DFT results

HSE06 at r2SCAN's lattice run on MgO, boron–fluorine defect pair (B_Mg–F_O), charge 0, Cs symmetry finished: interatomic distance d_B–O from the defect B, averaged over 2 adjacent O atoms = 1.452 angstrom, shortest F–Mg bond length at the defect = 1.855 angstrom